First-principles data

r2SCAN+rVV10 run on monoclinic In3Al2NP4(010) surface (space group Cm), film thickness 5.9 Å finished: ionization potential = 5.56 eV
r²SCAN run on monoclinic AgMnBr3(010) surface (space group C2/m), film thickness 12.2 Å finished: ionization potential = 6.72 eV
r²SCAN run on tetragonal cadmium diarsenide(001) surface (space group P41212), film thickness 5.1 Å finished: ionization potential = 4.82 eV
GGA-PBEsol run on In2GaP2Sb (space group Cm), (010) surface, 4.2 Å film finished: ionization potential = 5.18 eV